Calculated properties

| crystal | symmetry | system | theory | remark | result |
|---|---|---|---|---|---|
| AuZnGa2 | #63 | - | HSE06 | - | volume per atom 18 A^3/atom |
| Si3GeSn2 | #156 | (0001) biaxial strain, ε = -3% | r2SCAN | - | volume per atom 24 A^3/atom |
| C6H6N2O2Te | P-1 | -1% biaxial strain in the (001) plane | r²SCAN+D3(BJ) | - | maximum distance from O to its first-shell neighbors 1.249 angstrom |
| HfTiMo2O10 | #2 | [001] axis strained uniaxially by +2.4% | HSE06 | doubtful | hole eff. mass (directional harmonic avg.) 5.663 m_e |